Computed values

compound  space group  system  theory  result
Zr3PdZn2  P4mm  -  r2SCAN  interband ε_2 at 3 eV 14; interband ε_2 at 5 eV 9.2
Li2PaSc2Se6  C2/m, monoclinic  -  r2SCAN shifted to the HSE06 gap  calculated E_onset − E_g 0.05 eV; photon energy hν at the 10 per micron onset of direct absorption 3.91 eV; α at 589 nm (direct transitions only) 7.3 per μm; limiting efficiency of a 0.5-micrometre-thick solar cell based on the direct absorption spectrum 24.9 %
AlLaPd2  R-3m, rhombohedral  -  r2SCAN  cell volume per atom 20.9 Å³/atom
Ir12P7Y2  P-3, trigonal  -  r2SCAN  bulk resistivity times mean free path along the axis where the product is largest 36.5 ×10⁻¹⁶ Ω m²
Al2PdTi3  Cmmm, orthorhombic  -  r2SCAN  average net Bader charge per Ti atom 0.95 e; average net Bader charge per Pd atom -2.32 e; average net Bader charge per Al atom -0.27 e
beta-B4MnO7  -  -  GW (G₀W₀@r2SCAN)  calculated band gap 7.93 eV
Ag2K2PuSe4  C2/m, monoclinic  -  r2SCAN+rVV10  magnitude of the Pu spin magnetic moment with spin-orbit coupling 4.10 Bohr magnetons
FeMn2Rh9  P4/mmm, tetragonal  -  r2SCAN  bulk resistivity times mean free path along the axis where the product is largest 13.9 ×10⁻¹⁶ Ω m²
As2CaSnZn  Cmc21, orthorhombic  -  r2SCAN  compression modulus 46 GPa
AmBr3K  Cmcm, orthorhombic  -  HSE06  calculated band gap 2.13 eV
B2C8CuN8  C2/m, monoclinic  -  r2SCAN+rVV10 shifted to the HSE06 gap  zero-frequency electronic refractive index 1.58; optical permittivity ε_opt 2.51; RI at 589 nm 1.60; long-wavelength Δn 0.018; birefringence (λ = 589 nm) 0.018; Abbe number 64
LiFeSiO4  Pc  -  r2SCAN+U  electron DOS mass m_de 32 m_e; effective density of states in the conduction band at room temperature 4.6e+21 cm⁻³; energy offset of the next same-spin conduction band 0.00 eV; hole mass 9.9 m_e; hole density-of-states effective mass 11 m_e; N_v at room temperature 9.2e+20 cm⁻³
C11H11N3S2  P-1, triclinic  -  r2SCAN+rVV10  electron effective mass m* 3.50 m_e
Au2BaSi2  I4/mmm, tetragonal  -  r2SCAN  principal EFG component V_zz at the Si site 0.95 ×10²¹ V/m²; EFG asymmetry parameter η at the Si site 0.00
CaNaO12ScSi4Zn  C2, monoclinic  -  r2SCAN  electron DOS mass m_de 0.46 m_e; effective density of states in the conduction band at room temperature 7.9e+18 cm⁻³; energy separation to the next conduction band 0.29 eV; hole mass 4.7 m_e; hole density-of-states effective mass 6.6 m_e; N_v at room temperature 4.2e+20 cm⁻³
O3SeSr  P21/c, monoclinic  -  r2SCAN+rVV10  calculated band gap 4.83 eV
AgInSr  Pnma, orthorhombic  -  r2SCAN  density of states at the Fermi energy 0.40 per eV per atom
Br8InNa6  Fm-3m, cubic  -  r2SCAN+rVV10  5s orbital population per In atom (occupied states) 1.4; indium 5s band centre (filled states only, valence band top at zero) -4.52 eV; 5p orbital population per In atom (occupied states) 1.3; 4p orbital population per Br atom (occupied states) 5.6; bromine 4p band centre (filled states only, valence band top at zero) -3.67 eV
Cr7Ta6  R-3m, rhombohedral  -  r2SCAN  density of states at the Fermi energy 0.79 per eV per atom
Cu2TiZn3  P63/mmc, hexagonal  -  r2SCAN  CIELAB lightness L* 72; a* coordinate in CIELAB color space 6; CIELAB b* 0.00; CIELAB chroma C* 6
BaGaMg  P4/nmm, tetragonal  -  r2SCAN  formation energy from the elements -0.37 eV per atom
Se2Zr3  I4/mmm, tetragonal  -  r2SCAN+rVV10  ⟨V_Bader⟩(Zr) 18.8 Å³; ⟨V_Bader⟩(Se) 25.9 Å³
Ga2Sm  P6/mmm, hexagonal  -  r2SCAN  interband ε_2 at 3 eV 14; interband ε_2 at 5 eV 10
SbSnSr  Cmcm, orthorhombic  -  r2SCAN+rVV10  density of states at the Fermi energy including spin-orbit interaction 0.60 per eV per atom
CaPtInSn  Cmc21  119Sn Mössbauer spectrum  r2SCAN  δ(Sn) relative to CaSnO3 or SnO2 1.80 mm/s; Sn quadrupole splitting -0.78 mm/s; principal EFG component V_zz at the Sn site 9.41 ×10²¹ V/m²; EFG asymmetry parameter η at the Sn site 0.19
Ti4AlC2  Cmcm  -  r2SCAN  average net Bader charge per Ti atom 1.34 e; average net Bader charge per Al atom -1.25 e; average net Bader charge per C atom -2.05 e
La3Ir2Zn  Pnma  -  r2SCAN  3d orbital population per Zn atom (occupied states) 9.9; barycentre of the filled part of the Zn 3d band referenced to the Fermi energy -7.55 eV
(NH4)2C4O4  P21/c, monoclinic  -  r2SCAN+rVV10 shifted to the HSE06 gap  zero-frequency electronic refractive index 1.76; optical permittivity ε_opt 3.09; RI at 589 nm 1.81; long-wavelength Δn 0.400; birefringence (λ = 589 nm) 0.457; Abbe number 19
F6MoY  R-3, rhombohedral  -  r2SCAN+U  4d orbital population per Y atom (occupied states) 0.9; yttrium 4d band centre (filled states only, valence band top at zero) -4.86 eV; 4d orbital population per Mo atom (occupied states) 3.8; molybdenum 4d band centre (filled states only, valence band top at zero) -2.27 eV; 2p orbital population per F atom (occupied states) 5.6; fluorine 2p band centre (filled states only, valence band top at zero) -4.28 eV
Ba3Cu4Ga2  C2/m, monoclinic  -  r2SCAN  CIELAB lightness L* 80; a* coordinate in CIELAB color space -3; CIELAB b* 7; CIELAB chroma C* 8
C12H12BN8Tl  P-1, triclinic  -  r2SCAN+rVV10  electron effective mass at 20° from c* 3.1 m_e; effective electron mass at 21° to the a direction 5.6 m_e; electron effective mass m* along a direction tilted 7° from the reciprocal axis b* 8.7 m_e
La3Rh4Zn4  Immm, orthorhombic  -  r2SCAN  density of states at the Fermi energy 0.46 per eV per atom